FeNi3P2 [C2/c], (110) surface, 13.5 Å film | DFT (r2SCAN) | specific surface energy 1.5 J/m^2
Al₅CuRh₆ [Cmmm, orthorhombic], (010) face, 18.8-Å-thick slab | hybrid DFT (HSE06) | electronic density of states near the Fermi level (within about 0.2 eV) 0.240 states/eV per atom
SrB2C2 [I4/mcm] | LAK | m_h* (harmonic average over directions) 0.508 m_0
IrNi7GeSi7 [Pm], Zn substituting for Ni (site 7 of 7), 1 in 14 | DFT (r2SCAN) | lattice parameter a 5.181 angstrom | lattice constant b 3.419 angstrom | lattice constant c 11.37 angstrom | mean distance between the dopant and its 10 nearest neighbours 2.595 angstrom | volumetric strain based on volume per atom 1.440 %
BiCu₂Ba₂S₅ [C2/m, monoclinic], (010) face, 8.1-Å-thick slab | hybrid DFT (HSE06) | electronic density of states near the Fermi level (within about 0.2 eV) 0.442 states/eV per atom
MgAu2Ga [P63/mmc], (10-10) surface, 3.8 Å film | hybrid DFT (HSE06) (remark: doubtful) | work function 4.2 eV
ordered Rb₀.₅K₁.₅AuP [Pm, monoclinic], neutral Rb vacancy, 32 atoms per supercell, pure elements as reference | DFT (PBEsol) | formation enthalpy 1.1 eV
Cd₃BeS₄ [I4̄2m, tetragonal], (100) face, 5.6-Å-thick slab | DFT (PBEsol) | EA 5.1 eV
beta-MoB2 [R-3m], Na substituting for Mo, 1 in 8 | PBEsol+DMFT | largest long-lived d-shell local moment in the paramagnetic state 0.104 μB | max. instantaneous d moment 1.730 μB
AlMo₆Ti₂ [C2/m, monoclinic] | DFT (r2SCAN) | formation energy -0.1 eV per atom
Zn₃Ag₃Mg, (0001)-oriented film, slab thickness of about 9 Å, surface indexed in the ordered cell | optPBE-vdW | electronic density of states near the Fermi level (within about 0.2 eV) 0.406 states/eV per atom
Rh₂TiSi [I4/mmm, tetragonal], (100) face, 3.9-Å-thick slab | DFT (PBEsol) | specific surface energy 2.3 J/m^2
InSc₆N₇ [R3̄, rhombohedral], neutral Sc vacancy, calculated in a cell of 28 atoms | BLYP (remark: doubtful: the moment doesn't fit the electron count, so bands are partly filled on this k-mesh) | net μ_spin per cell 1.511 μB | largest single-site spin moment (m_max) 0.356 μB
Pt₃RuY₄ [P4/mmm, tetragonal], neutral Pt vacancy (site 1 of 2), 32 atoms per supercell, pure elements as reference | DFT (r2SCAN) | formation enthalpy 2.2 eV
AuAlClBr3 [P1] | rVV10 | m_h* (harmonic average over directions) 0.899 m_0 | Hill shear modulus 4.88 GPa | Hill-averaged Young's modulus 12.87 GPa | ν_VRH 0.320
AlLa₂Si [Amm2, orthorhombic], (010) face, 4.5-Å-thick slab | PBEsol+SOC | specific surface energy 1.2 J/m^2
KTeOF₃ [P2₁, monoclinic], Bi atom occupying a Te lattice site, 1 in every 4 substituted | DFT (PBEsol) | lattice parameter a 5.969 angstrom | lattice constant c 7.895 angstrom | mean distance between the dopant and its 4 nearest neighbours 2.189 angstrom
GaAuMg₂Sr [I4mm, tetragonal], neutral Ga vacancy, 25 atoms per supercell, pure elements as reference | DFT (r2SCAN) | formation enthalpy 1.0 eV
Ca₃AsClBr₂ [P4/mmm, tetragonal], Ge atom occupying an As lattice site, 1 in every 4 substituted | HSE03 (remark: doubtful) | theoretical maximum gap around the Fermi energy 1.561 eV | theoretical energy gap between occupied and unoccupied states 0.000 eV
Sn₂NbZrS₈ [Pm, monoclinic], In atom occupying a Sn lattice site (site 2 of 2), 1 in every 8 substituted | DFT (LDA) (remark: doubtful: it includes the strain energy of another functional's geometry) | energy of substitution -0.1 eV
MoSc₅N₆ [C2/m, monoclinic], (010) face, 9.3-Å-thick slab | DFT (r2SCAN) | electronic density of states near the Fermi level (within about 0.2 eV) 0.510 states/eV per atom
alpha-NdB₃O₆, (100) face, 7.9-Å-thick slab | DFT (PBEsol) | mean nearest-neighbour (NN) spacing 1.443 angstrom | distance between the top and bottom atomic planes of the slab 7.143 angstrom | minimum nearest-neighbour distance 1.249 angstrom
Ag₈AuPt₂ [C2/m, monoclinic], (001) face, 6.1-Å-thick slab | HSEsol | electronic density of states near the Fermi level (within about 0.2 eV) 0.242 states/eV per atom
Cu₃Ag₃Co₂ [R3̄m, rhombohedral], Ni atom occupying a Cu lattice site (next to 6 Co and 6 Cu), 16.7% Ni doping | DFT (PBEsol) | electronic density of states near the Fermi level (within about 0.4 eV) 0.740 states/eV per atom | spin polarization near the Fermi level -59.08 % | largest single-site spin moment (m_max) 1.754 μB
AgSbHF₅ [I4mm, tetragonal] | WC (remark: doubtful: it includes the strain energy of another functional's geometry) | AgSbF₆–AgSbH₆ mixing energy (Fm3̄m endmembers as reference) -52.67 meV atom⁻¹
CaSr₂P₂O₈ [R3̄m, rhombohedral] | MACE-MPA-0 (machine-learned potential) | c44 36.30 GPa | ν_VRH 0.299 | longitudinal wave speed c_L in a polycrystal 6.028 km s⁻¹ | transverse acoustic velocity v_T in polycrystalline form 3.227 km s⁻¹ | θ_D from the mean sound velocity 458.0 K
Cd6SSe4Te [C2], (100) surface, 6.5 Å film | DFT (PBEsol) | E_vac − E_VBM 5.6 eV
D022 Al₃Ta | PBEsol+SOC | electronic density of states near the Fermi level (within about 0.4 eV) 0.192 states/eV per atom
Ga₃N₂P [Imm2, orthorhombic], (100) face, 6.8-Å-thick slab | DFT (PBEsol) | specific surface energy 1.1 J/m^2
SiO₂ [C2/m, monoclinic], Li atom occupying a Si lattice site (site 1 of 2), 1 in every 12 substituted | DFT (r2SCAN) | lattice parameter a 11.34 angstrom | lattice constant b 9.316 angstrom | lattice constant c 5.060 angstrom | mean distance between the dopant and its 4 nearest neighbours 1.841 angstrom | volumetric strain based on volume per atom 5.121 %
SnAg₃ [Pm3̄m, cubic], Cd atom occupying an Ag lattice site, 1 in every 24 substituted | r2SCAN+rVV10 | energy of substitution 0.0 eV
La3Se4 [I-43d], Zr substituting for La, 1 in 12 | optB88-vdW (remark: doubtful: it includes the strain energy of another functional's geometry) | energy of substitution 2.3 eV